First-principles data

triclinic CsTlCo$_{2}$Br$_{8}$ (P-1); r2SCAN+U+rVV10 shifted to the HSE06 gap; refractive index in the long-wavelength limit 2.14; high-frequency dielectric constant ε$_{∞}$ 4.60; index of refraction at 589 nm 2.20; zero-frequency electronic birefringence Δn(0) 0.056; Δn at 589 nm 0.350; optical absorption edge at 1 μm⁻¹ (direct transitions only) 1.71 eV
RbKZn2Sb2 (P-3m1); r2SCAN+rVV10 shifted to the HSE06 gap; refractive index in the long-wavelength limit 2.97; high-frequency dielectric constant ε$_{∞}$ 8.82; index of refraction at 589 nm 3.31; zero-frequency electronic birefringence Δn(0) 1.005; Δn at 589 nm 1.124; optical absorption edge at 1 μm⁻¹ (direct transitions only) 1.36 eV
trigonal LiPbCrCl$_{6}$ (P-31c); r2SCAN+U shifted to the HSE06 gap; refractive index in the long-wavelength limit 1.98; high-frequency dielectric constant ε$_{∞}$ 3.92; index of refraction at 589 nm 2.06; zero-frequency electronic birefringence Δn(0) 0.020; Δn at 589 nm 0.027; Abbe's number 16
BiMgInCl6 (P-31c); r2SCAN shifted to the HSE06 gap+SOC; refractive index in the long-wavelength limit 2.00; high-frequency dielectric constant ε$_{∞}$ 4.01; index of refraction at 589 nm 2.13; zero-frequency electronic birefringence Δn(0) 0.026; Δn at 589 nm 0.019; optical absorption edge at 1 μm⁻¹ (direct transitions only) 2.64 eV
monoclinic CoTiV$_{4}$O$_{12}$ (C2); r2SCAN+U shifted to the HSE06 gap; refractive index in the long-wavelength limit 2.15; high-frequency dielectric constant ε$_{∞}$ 4.62; index of refraction at 589 nm 2.26; zero-frequency electronic birefringence Δn(0) 0.116; Δn at 589 nm 0.145; optical absorption edge at 1 μm⁻¹ (direct transitions only) 2.68 eV
AlICl6 (P21); r2SCAN+rVV10 shifted to the HSE06 gap; refractive index in the long-wavelength limit 1.92; high-frequency dielectric constant ε$_{∞}$ 3.68; index of refraction at 589 nm 2.00; zero-frequency electronic birefringence Δn(0) 0.241; Δn at 589 nm 0.288; Abbe's number 15
monoclinic ordered Mg$_{0.75}$Zn$_{0.25}$V$_{2}$O$_{4}$ (C2); r2SCAN+U shifted to the HSE06 gap; refractive index in the long-wavelength limit 2.10; high-frequency dielectric constant ε$_{∞}$ 4.40; index of refraction at 589 nm 2.21; zero-frequency electronic birefringence Δn(0) 0.103; Δn at 589 nm 0.159; Abbe's number 8.5
monoclinic CaAl$_{2}$SiO$_{6}$ (P2$_{1}$/c); r2SCAN shifted to the HSE06 gap; refractive index in the long-wavelength limit 1.69; high-frequency dielectric constant ε$_{∞}$ 2.85; index of refraction at 589 nm 1.70; zero-frequency electronic birefringence Δn(0) 0.026; Δn at 589 nm 0.026; Abbe's number 72 [measured: CaAl2SiO6 (clinopyroxene, C2/c): refractive index = 1.71 (at 589 nm, least principal value)]
Na2PdC2 (P-3m1); r2SCAN shifted to the HSE06 gap; refractive index in the long-wavelength limit 2.48; high-frequency dielectric constant ε$_{∞}$ 6.13; index of refraction at 589 nm 3.36; zero-frequency electronic birefringence Δn(0) 0.802; Δn at 589 nm 1.367; optical absorption edge at 1 μm⁻¹ (direct transitions only) 1.92 eV
orthorhombic MgCoBO$_{4}$ (Pnma); r2SCAN+U shifted to the HSE06 gap; refractive index in the long-wavelength limit 1.96; high-frequency dielectric constant ε$_{∞}$ 3.85; index of refraction at 589 nm 2.01; zero-frequency electronic birefringence Δn(0) 0.139; Δn at 589 nm 0.160; Abbe's number 26
monoclinic Tl$_{2}$TaCl$_{6}$ (C2/m); r2SCAN+rVV10 shifted to the HSE06 gap; refractive index in the long-wavelength limit 2.11; high-frequency dielectric constant ε$_{∞}$ 4.45; index of refraction at 589 nm 2.08; zero-frequency electronic birefringence Δn(0) 0.084; Δn at 589 nm 0.256; optical absorption edge at 1 μm⁻¹ (direct transitions only) 1.47 eV
monoclinic Na$_{3}$NdPm$_{2}$Te$_{6}$ (C2/m); r2SCAN+rVV10 shifted to the HSE06 gap; refractive index in the long-wavelength limit 2.65; high-frequency dielectric constant ε$_{∞}$ 7.02; index of refraction at 589 nm 3.05; zero-frequency electronic birefringence Δn(0) 0.173; Δn at 589 nm 0.327; optical absorption edge at 1 μm⁻¹ (direct transitions only) 2.69 eV
rhombohedral CaReF$_{6}$ (R-3); r2SCAN shifted to the HSE06 gap; refractive index in the long-wavelength limit 1.47; high-frequency dielectric constant ε$_{∞}$ 2.17; index of refraction at 589 nm 1.48; zero-frequency electronic birefringence Δn(0) 0.007; Δn at 589 nm 0.007; Abbe's number 67
monoclinic Rb$_{2}$HgZn$_{2}$Se$_{4}$ (C2/m); r2SCAN+rVV10 shifted to the HSE06 gap; refractive index in the long-wavelength limit 2.39; high-frequency dielectric constant ε$_{∞}$ 5.73; index of refraction at 589 nm 2.60; zero-frequency electronic birefringence Δn(0) 0.195; Δn at 589 nm 0.265; optical absorption edge at 1 μm⁻¹ (direct transitions only) 2.43 eV
FeICl5 (C2/c); r2SCAN+U+rVV10 shifted to the HSE06 gap; refractive index in the long-wavelength limit 2.27; high-frequency dielectric constant ε$_{∞}$ 5.17; index of refraction at 589 nm 2.92; zero-frequency electronic birefringence Δn(0) 0.760; Δn at 589 nm 1.894; optical absorption edge at 1 μm⁻¹ (direct transitions only) 1.55 eV
hexagonal Ba$_{4}$SrRu$_{3}$O$_{12}$ (P6$_{3}$mc); r2SCAN shifted to the HSE06 gap; refractive index in the long-wavelength limit 2.45; high-frequency dielectric constant ε$_{∞}$ 5.99; index of refraction at 589 nm 3.07; zero-frequency electronic birefringence Δn(0) 0.177; Δn at 589 nm 0.437; optical absorption edge at 1 μm⁻¹ (direct transitions only) 1.89 eV